Formula & Symmetry & System & Functional & Remark & Result \\
\hline
Ag2Mo2O7 & P-1 & O vacancy, site 2i at 0.17 0.05 0.67 & HSE06 & further charges may be stable & (2+/1+) double donor level above the valence band 1.69 eV; (2+/1+) double donor level below the conduction band 1.39 eV; (1+/0) donor level above the valence band 2.55 eV; (1+/0) donor level below the conduction band 0.53 eV \\
MgSO₄·H₂O & C2/c & O-site Cl (Cl_O), Wyckoff 4e, x = 0, y = 0.88, z = 0.25 & r2SCAN with HSE06 band edges & - & (1+/1−) transition level above the valence band 4.02 eV; (1+/1−) transition level below the conduction band 3.65 eV \\
carbon & Fd3̄m & complex formed by N on a lattice site and Sn on a lattice site (N_C–Sn_C) & r²SCAN & - & (1+/0) donor level above the valence band 2.83 eV; (0/1−) acceptor level above the valence band 3.29 eV \\
Zn3SeS2 & Cc & Ni on Zn's site, site 4a at 0.02 0.41 0.01 & r2SCAN with HSE06 band edges & - & (1+/0) donor level above the valence band 0.37 eV; (1+/0) donor level below the conduction band 2.62 eV; (0/1−) acceptor level above the valence band 2.11 eV; (0/1−) acceptor level below the conduction band 0.87 eV \\
Cu3GaAl2Se6 & C2 & Cu vacancy, site 2b at 0 0.25 0.5 & HSE06 & - & (0/1−) acceptor level above the valence band 0.08 eV; (0/1−) acceptor level below the conduction band 1.83 eV \\
K₃Na₂SnP₃ & Cmce & Sn on the Na site (Sn_Na), Wyckoff position 8d at (0.24, 0, 0) & HSE06 & - & (3+/2+) triple donor level above the valence band 0.53 eV; (3+/2+) triple donor level below the conduction band 1.30 eV; (2+/1+) double donor level above the valence band 0.71 eV; (2+/1+) double donor level below the conduction band 1.12 eV; (1+/0) donor level above the valence band 1.75 eV; (1+/0) donor level below the conduction band 0.07 eV \\
bixbyite In2O3 & Ia-3 & Be on In's site, site 24d at 0.28 0 0.25 & HSE06 & - & (3+/2+) triple donor level above the valence band 0.72 eV; (3+/2+) triple donor level below the conduction band 1.87 eV; (2+/1+) double donor level above the valence band 0.78 eV; (2+/1+) double donor level below the conduction band 1.82 eV; (1+/1−) transition level above the valence band 1.49 eV; (1+/1−) transition level below the conduction band 1.11 eV \\
rhombohedral yttrium oxyfluoride & - & O-site C (C_O) & HSE06 & further charges may be stable & (4+/2+) transition level above the valence band 2.86 eV; (4+/2+) transition level below the conduction band 3.78 eV; (2+/1+) double donor level above the valence band 3.32 eV; (2+/1+) double donor level below the conduction band 3.32 eV; (1+/1−) transition level above the valence band 3.66 eV; (1+/1−) transition level below the conduction band 2.98 eV \\
3C-SiC & F-43m & Rh on Si's site & r2SCAN with HSE06 band edges & further charges may be stable & (1+/0) donor level above the valence band 1.52 eV; (1+/0) donor level below the conduction band 0.71 eV \\
ordered Hf₀.₅Ti₀.₅O₂ & P1̄ & Ti self-interstitial (Tiᵢ) & r2SCAN with HSE06 band edges & further charges may be stable & (4+/3+) transition level above the valence band 3.00 eV; (4+/3+) transition level below the conduction band 1.92 eV; (3+/2+) triple donor level above the valence band 3.25 eV; (3+/2+) triple donor level below the conduction band 1.67 eV; (2+/1+) double donor level above the valence band 3.91 eV; (2+/1+) double donor level below the conduction band 1.01 eV \\
2H-tungsten disulfide & - & W-site Na (Na_W) & HSE06 & - & (0/1−) acceptor level above the valence band 0.23 eV; (0/1−) acceptor level below the conduction band 1.35 eV; (1−/2−) double acceptor level above the valence band 1.03 eV; (1−/2−) double acceptor level below the conduction band 0.56 eV \\
Ge₂ON₂ & Cmc2₁ & N-site vacancy (V_N) & DD-RSH-CAM & further charges may be stable & (3+/1+) transition level above the valence band 1.41 eV; (3+/1+) transition level below the conduction band 4.30 eV; (1+/0) donor level above the valence band 3.78 eV; (1+/0) donor level below the conduction band 1.94 eV; (0/1−) acceptor level above the valence band 3.81 eV; (0/1−) acceptor level below the conduction band 1.91 eV \\
kappa-alumina & - & interstitial H (Hᵢ) & HSE06 & - & (1+/1−) transition level above the valence band 4.88 eV; (1+/1−) transition level below the conduction band 2.12 eV \\
AgBiCr2O8 & I-4 & Bi vacancy & r2SCAN with HSE06 band edges & further charges may be stable; By its imaginary polar vibration the perfect crystal would distort at 0 K, and these numbers are for the undistorted form & (1+/3−) transition level above the valence band 0.65 eV; (1+/3−) transition level below the conduction band 1.89 eV \\
ZnSn2O5 & Cmcm & Sb on Sn's site & HSE06 & - & (1+/0) donor level above the valence band 2.72 eV; (1+/0) donor level below the conduction band 0.02 eV \\
rock-salt lead selenide & - & Pb on the Se site (Pb_Se) & r2SCAN+rVV10 with HSE06 band edges & - & (1+/0) donor level above the valence band 0.33 eV; (1+/0) donor level below the conduction band 0.39 eV; (0/1−) acceptor level above the valence band 0.49 eV; (0/1−) acceptor level below the conduction band 0.23 eV; (1−/2−) double acceptor level above the valence band 0.50 eV; (1−/2−) double acceptor level below the conduction band 0.22 eV \\